- Ti-for-Ni substitution at the Σ11 (113)[1-10] symmetric tilt grain boundary in cubic fluorite-type NiSi2, solute coverage of one atom per 0.72 nm²: DFT (PBEsol) (remark: not checked against measurements; the cut leaves faces that lie above the crystal's plain ones) ΔW_sep per solute atom (Rice-Wang), as-cleaved solute site, negative for embrittlement 0.15 eV
- Ta-segregated Mo(110)/Ti(0001) coincidence interface, 1.05 nm² of interface per solute atom, supercell with 15:14 surface cells, rotation angle 0.4°, in-plane strains in Ti of 1.4% and -0.6%: RPBE (remark: the same calculation in r2SCAN missed its lab check; an idealized interface, with no sites tried inside the Ti; the partner has distorted; the host has moments that may be an artifact) change in Griffith work of interfacial separation per solute atom (Rice-Wang, negative if embrittling), solute on the molybdenum fracture surface -0.09 eV
- Mg on the Sc sublattice at the Σ5 (310)[001] symmetric tilt GB of Cu3Au-type Al3Sc, solute coverage of one atom per 1.06 nm²: RPBE (remark: not checked against measurements) Rice-Wang change in work of separation per solute atom, solute at its most stable site on either fracture surface (negative if embrittling) -0.40 eV
- Ag substituting for Ru at the Σ3 (111)[1-10] symmetric tilt grain boundary in RuAl with the CsCl structure, solute coverage of one atom per 0.62 nm²: r2SCAN meta-GGA (remark: not checked against measurements; the fracture surfaces are metastable) Rice-Wang change in work of separation per solute atom, solute at its most stable site on either fracture surface (negative if embrittling) -2.07 eV, areal change in separation energy caused by the solute, for the most favorable site on either fracture surface -0.54 J/m2, FS segregation energy of the solute from a substitutional site in bulk RuAl, minimum-energy site on either fracture surface (negative = bound) -1.77 eV
- Mn substituting for Mo at the coincidence interface of tetragonal MoSi2(110) with Si-terminated 3C-SiC(111), one solute atom per 0.71 nm², with SiC strained -2% and -2.3% to fit a 4:9 surface-cell match at 0.1° rotation: DFT (PBEsol) (remark: the same calculation in r2SCAN missed its lab check; an idealized interface, with no sites tried inside the SiC) Rice-Wang strengthening energy per solute atom (positive = strengthening, negative = embrittling), solute remaining on the MoSi2 surface 0.44 eV
- H at the coherent interface of Cu(111) with two sheets of h-BN, one solute atom per 0.66 nm², matched at 1:1 surface cells, rotated by 0°, BN strained by 0.7% and 0.7%: RPBE+D4 (remark: the same calculation in r2SCAN missed its lab check; an idealized interface, with no sites tried inside the BN) change in Griffith work of interfacial separation per solute atom (Rice-Wang, negative if embrittling), solute on the copper fracture surface -0.20 eV
- Ge at the coincidence interface of Cu(111) with O-terminated α-quartz SiO2(0001), one solute atom per 0.66 nm², matched at 4:1 surface cells, rotated by 0°, SiO2 strained by 2.8% and 2.8%: r2SCAN meta-GGA (remark: this method missed its lab check; an idealized interface, with no sites tried inside the SiO2; the conductor would break within itself first; the bare oxygen-rich face may have a lower form) change in Griffith work of interfacial separation per solute atom (Rice-Wang, negative if embrittling), solute on the copper fracture surface -0.70 eV, change in work of separation per area for cleavage that leaves the solute on copper -0.17 J/m2
- Zr at the Σ11 (113)[1-10] symmetric tilt grain boundary in bcc Mo, one solute atom per 0.99 nm²: r2SCAN meta-GGA (remark: only its sign was checked against measurements) Rice-Wang change in work of separation per solute atom, solute at its most stable site on either fracture surface (negative if embrittling) 0.56 eV, areal change in separation energy caused by the solute, for the most favorable site on either fracture surface 0.09 J/m2
- Nb solute at the Σ13 (31-40)/[0001] symmetrical tilt grain boundary of hcp Ru, solute coverage of one atom per 0.83 nm²: DFT (PBEsol) (remark: only its sign in r2SCAN was checked against measurements) ΔW_sep per solute atom (Rice-Wang), as-cleaved solute site, negative for embrittlement 0.37 eV
- Zn substituting for Ir at the Σ3 (111)[1-10] symmetric tilt grain boundary in IrAl with the CsCl structure, solute coverage of one atom per 0.62 nm²: r2SCAN meta-GGA (remark: not checked against measurements; the fracture surfaces are metastable; the host has moments that may be an artifact) Rice-Wang change in work of separation per solute atom, solute at its most stable site on either fracture surface (negative if embrittling) -1.75 eV, areal change in separation energy caused by the solute, for the most favorable site on either fracture surface -0.45 J/m2, FS segregation energy of the solute from a substitutional site in bulk IrAl, minimum-energy site on either fracture surface (negative = bound) -2.96 eV
- sigma-5 (210)[001] symmetric tilt grain boundary in fcc Al with Mg impurity, solute coverage of one atom per 0.89 nm²: r2SCAN meta-GGA (remark: only its sign was checked against measurements) ΔW_sep per solute atom (Rice-Wang), as-cleaved solute site, negative for embrittlement 0.01 eV, solute-induced change in work of separation, without solute migration to a more stable surface site 0.00 J/m2
- As at the coincidence interface of Cu(111) with bcc Ta(110), one solute atom per 0.78 nm², matched at 14:10 surface cells, rotated by 10.2°, Ta strained by 3.1% and -2.7%: r2SCAN meta-GGA (remark: this method missed its lab check; an idealized interface, with no sites tried inside the Ta; the conductor would break within itself first) change in Griffith work of interfacial separation per solute atom (Rice-Wang, negative if embrittling), solute on the copper fracture surface -0.64 eV, change in work of separation per area for cleavage that leaves the solute on copper -0.13 J/m2
- Al at the Σ7 (321)[-111] symmetric tilt grain boundary in fcc Ir, one solute atom per 0.83 nm²: DFT (PBEsol) (remark: only its sign in r2SCAN was checked against measurements) Rice-Wang change in work of separation per solute atom, solute at its most stable site on either fracture surface (negative if embrittling) -1.01 eV
- Sb substituted for Si at the coincidence heterointerface between (110)-oriented tetragonal MoSi2 and (110)-oriented bcc Ta, 1.06 nm² of interface per solute atom, supercell with 3:7 surface cells, rotation angle 24.7°, in-plane strains in Ta of 1.4% and -3.1%: RPBE (remark: the same calculation in r2SCAN missed its lab check; an idealized interface, with no sites tried inside the Ta; the conductor would break within itself first) Rice-Wang strengthening energy per solute atom (positive = strengthening, negative = embrittling), solute remaining on the MoSi2 surface -2.12 eV
- Si at the coincidence interface of Cu(111) with Ta-terminated rock-salt TaN(111), one solute atom per 0.72 nm², matched at 13:9 surface cells, rotated by 13.9°, TaN strained by -2.3% and -2.3%: RPBE (remark: the same calculation in r2SCAN missed its lab check; an idealized interface, with no sites tried inside the TaN; the partner has distorted; the conductor would break within itself first) change in Griffith work of interfacial separation per solute atom (Rice-Wang, negative if embrittling), solute on the copper fracture surface 0.32 eV
- Ni at the coincidence interface of Ir(111) with Al-terminated α-Al2O3(0001), one solute atom per 0.77 nm², matched at 3:1 surface cells, rotated by 30°, Al2O3 strained by -1.1% and -1.1%: r2SCAN meta-GGA (remark: this method missed its lab check; an idealized interface, with no sites tried inside the Al2O3; the cell's two interfaces act on each other across the thin layer) change in Griffith work of interfacial separation per solute atom (Rice-Wang, negative if embrittling), solute on the iridium fracture surface 0.06 eV, change in work of separation per area for cleavage that leaves the solute on iridium 0.01 J/m2
- Ta at the coincidence interface of Ir(111) with β-Si3N4(0001), one solute atom per 1.60 nm², matched at 25:3 surface cells, rotated by 30°, Si3N4 strained by 3.2% and 3.2%: r2SCAN meta-GGA (remark: this method missed its lab check; an idealized interface, with no sites tried inside the Si3N4; the fracture surfaces are metastable; includes a transfer of charge that parted faces wouldn't have) Rice-Wang strengthening energy per solute atom (positive = strengthening, negative = embrittling), solute remaining on the Si3N4 surface 3.41 eV, ΔW_sep/A, solute on the Si3N4 fracture surface 0.34 J/m2
- Pd substituting for Cu at the Σ5 (310)[001] symmetric tilt grain boundary in θ-CuAl2, solute coverage of one atom per 0.91 nm²: RPBE (remark: not checked against measurements) Rice-Wang change in work of separation per solute atom, solute at its most stable site on either fracture surface (negative if embrittling) 0.10 eV
- Co-for-Al substitution at the coincidence-site-lattice interface of RuAl(110) with O-terminated α-quartz SiO2(0001), one solute atom per 1.26 nm², with SiO2 strained 1.1% and -1% to fit a 10:6 surface-cell match at 0° rotation: r2SCAN meta-GGA (remark: this method missed its lab check; an idealized interface, with no sites tried inside the SiO2; the partner has distorted; the host has moments that may be an artifact; the interface was relaxed in a higher electronic state; may depend strongly on the coverage; the conductor would break within itself first; the fracture surfaces are metastable; the bare oxygen-rich face may have a lower form) Rice-Wang strengthening energy per solute atom (positive = strengthening, negative = embrittling), solute remaining on the RuAl surface -0.21 eV, ΔW_sep/A, solute on the RuAl fracture surface -0.03 J/m2
- W (bcc) sigma-5 (310)[001] symmetric tilt boundary containing Ru, solute coverage of one atom per 0.79 nm²: r2SCAN meta-GGA (remark: only its sign was checked against measurements) Rice-Wang change in work of separation per solute atom, solute at its most stable site on either fracture surface (negative if embrittling) -0.70 eV, areal change in separation energy caused by the solute, for the most favorable site on either fracture surface -0.14 J/m2
- interfacial Ru in the Ir(111)/N-TaN(0001) coincidence interface (N-terminated TaN, WC structure type), one solute atom per 1.02 nm², with TaN strained 2.7% and 2.7% to fit a 16:13 surface-cell match at 13.9° rotation: DFT (PBEsol) (remark: the same calculation in r2SCAN missed its lab check; an idealized interface, with no sites tried inside the TaN; the fracture surfaces are metastable) change in Griffith work of interfacial separation per solute atom (Rice-Wang, negative if embrittling), solute on the iridium fracture surface 0.00 eV
- interstitial H at the (113) twin boundary in C54 TiSi2, one solute atom per 0.72 nm², with a the shortest axis and c the longest: DFT (PBEsol) (remark: not checked against measurements; the fracture surfaces are metastable) Rice-Wang change in work of separation per solute atom, solute at its most stable site on either fracture surface (negative if embrittling) -0.94 eV
- Ge at the coincidence interface of Ru(0001) with Si-terminated 3C-SiC(111), one solute atom per 0.76 nm², matched at 4:3 surface cells, rotated by 30°, SiC strained by 1.4% and 1.4%: RPBE (remark: the same calculation in r2SCAN missed its lab check; an idealized interface, with no sites tried inside the SiC; includes a transfer of charge that parted faces wouldn't have) Rice-Wang strengthening energy per solute atom (positive = strengthening, negative = embrittling), solute remaining on the SiC surface -1.04 eV
- magnesium at the coincidence-lattice interface of iridium (111) with the titanium-terminated (111) face of TiN, one solute atom per 1.02 nm², with TiN strained 0.8% and 0.8% to fit a 16:13 surface-cell match at 13.9° rotation: r2SCAN meta-GGA (remark: this method missed its lab check; an idealized interface, with no sites tried inside the TiN; the conductor would break within itself first) change in Griffith work of interfacial separation per solute atom (Rice-Wang, negative if embrittling), solute on the iridium fracture surface -0.81 eV, change in work of separation per area for cleavage that leaves the solute on iridium -0.13 J/m2
- Ir(111)/Ru(0001) (coherent interface, interfacial solute: Zn), 0.77 nm² of interface per solute atom, supercell with 1:1 surface cells, rotation angle 0°, in-plane strains in Ru of 0.5% and 0.5%: r2SCAN meta-GGA (remark: this method missed its lab check; an idealized interface, with no sites tried inside the Ru; the conductor would break within itself first) change in Griffith work of interfacial separation per solute atom (Rice-Wang, negative if embrittling), solute on the ruthenium fracture surface -0.17 eV, change in work of separation per area for cleavage that leaves the solute on ruthenium -0.04 J/m2
- Co substituting for Al at the coincidence interface of Al-terminated θ-CuAl2(001) with Ti(0001), 1.08 nm² of interface per solute atom, supercell with 3:15 surface cells, rotation angle 15°, in-plane strains in Ti of 0.1% and -3.6%: DFT (PBEsol) (remark: the same calculation in r2SCAN missed its lab check; an idealized interface, with no sites tried inside the Ti; the partner has distorted; may depend strongly on the coverage; the interface was relaxed in a higher electronic state; the conductor would break within itself first; the fracture surfaces are metastable) change in Griffith work of interfacial separation per solute atom (Rice-Wang, negative if embrittling), solute on the titanium fracture surface 1.10 eV
- interstitial N at the coincidence interface of tetragonal MoSi2(110) with O-terminated α-quartz SiO2(0001), one solute atom per 1.59 nm², with SiO2 strained 4.4% and 4% to fit a 9:7 surface-cell match at 19° rotation: RPBE (remark: the same calculation in r2SCAN missed its lab check; an idealized interface, with no sites tried inside the SiO2; the partner has distorted; the conductor would break within itself first; the fracture surfaces are metastable; the bare oxygen-rich face may have a lower form) Rice-Wang strengthening energy per solute atom (positive = strengthening, negative = embrittling), solute remaining on the MoSi2 surface -0.46 eV
- Ge at the coincidence-site interface formed by Mo(110) and 3C-SiC(111) with Si termination, one solute atom per 0.84 nm², with SiC strained 2.3% and 0.2% to fit a 6:5 surface-cell match at 19.5° rotation: DFT (PBEsol) (remark: the same calculation in r2SCAN missed its lab check; an idealized interface, with no sites tried inside the SiC; includes a transfer of charge that parted faces wouldn't have) Rice-Wang strengthening energy per solute atom (positive = strengthening, negative = embrittling), solute remaining on the SiC surface -1.04 eV
- Ta_Si at the (211) twin boundary in C11b WSi2, solute coverage of one atom per 0.85 nm²: RPBE (remark: not checked against measurements) ΔW_sep per solute atom (Rice-Wang), as-cleaved solute site, negative for embrittlement 1.19 eV
- C at the Mo(110)/α-quartz SiO2(0001) coincidence interface with O-terminated SiO2, one solute atom per 1.19 nm², with SiO2 strained -0.9% and -4.3% to fit a 17:6 surface-cell match at 4.7° rotation: DFT (PBEsol) (remark: the same calculation in r2SCAN missed its lab check; an idealized interface, with no sites tried inside the SiO2; the partner has distorted; the conductor would break within itself first; the fracture surfaces are metastable; the bare oxygen-rich face may have a lower form) change in Griffith work of interfacial separation per solute atom (Rice-Wang, negative if embrittling), solute on the molybdenum fracture surface -0.37 eV
- tantalum substituting for nickel at the Σ9 (221)[1-10] symmetric tilt grain boundary in CsCl-type NiAl, solute coverage of one atom per 0.74 nm²: r2SCAN meta-GGA (remark: not checked against measurements; may depend strongly on the coverage; the cut leaves faces that lie above the crystal's plain ones) ΔW_sep per solute atom (Rice-Wang), as-cleaved solute site, negative for embrittlement 0.30 eV, solute-induced change in work of separation, without solute migration to a more stable surface site 0.07 J/m2, energy to transfer the solute from a substitutional site in bulk NiAl to the free-surface site where cleavage leaves it -1.14 eV